Simulation summary

compound & symmetry & case & theory & remark & result \\
\hline
K$_2$HgSiTe$_4$ & I-42m & uniaxial strain ε = -0.75% along [001] & r2SCAN & - & volume per atom 34 Å3/atom \\
SnBr$_2$ (tin(II) bromide) & Pnma & - & LDA & - & effective mass of electrons 0.45 m_0 \\
Sr$_9$Cd$_4$Bi$_9$ & Pbam & (010) in-plane biaxial strain of +1% & r2SCAN & - & electronic density of states near the Fermi level (within about 0.4 eV) 0.282 states/eV per atom; energy relative to the unstrained structure 1.363 meV atom⁻¹; avg. in-plane stress (+ = tension) 0.592 GPa \\
Be2Cd3Se2Te3 & R3m & - & r2SCAN & - & formation energy -0.5 eV/atom \\
V5MoFe4 & P4/mmm & - & r2SCAN & doubtful & formation energy -0.1 eV/atom \\
MgGaF$_5$ & C2/c & - & PBEsol & - & volume per atom 12 Å3/atom \\
ZnHg2S3 & Cc & - & SevenNet-0 (machine-learned potential) & - & bulk modulus B$_0$ 53 GPa \\
Ba$_2$ZnO$_3$ & P-3m1 & - & HSE06+BSE & - & n at 589 nm including e–h interaction 2.334 \\